Simulation summary

* aqueous half-reaction [VO2F(OH)]⁻ + H2O + e⁻ ⇌ [VOF(OH)3]²⁻: ωB97M-V/SMD//B3LYP-D4 with no outer waters and a literature proton hydration energy (remark: this method missed its lab check; the method's mean absolute error on like measurements is 0.49 V) standard electrode potential vs SHE -0.22 V
* aqueous reduction [CuF3(H2O)3] + e⁻ → [CuF3(H2O)]⁻ + 2 H2O: ωB97M-V/SMD//B3LYP-D4 with no outer waters and a literature proton hydration energy (remark: this method missed its lab check; the method's mean absolute error on like measurements is 0.49 V) standard electrode potential vs SHE 2.66 V